Rb₂TeCl₂Br₄ (space group I4/m), Sb-for-Te substitution (SbTe), 1 in every 4 substituted
functional: rMS-RPBEl
remark: doubtful: it includes the strain energy of another functional's geometry
substitution energy: -0.4 eV

CrLiRbO₄ (space group P6₃), Pt-for-Li substitution (PtLi), 1 in every 6 substituted
functional: DFT-PBEsol
substitution energy: 5.2 eV

CdGa4O7 (space group C2/c), Ni substituting for Ga (site 2 of 2), 1 in 8
functional: r2SCAN+rVV10
substitution energy: 3.6 eV

Ti₅Se₄ (space group I4/m), Pt-for-Ti substitution (PtTi) (12-fold site), 1 in every 15 substituted
functional: DFT-PBEsol
substitution energy: 0.3 eV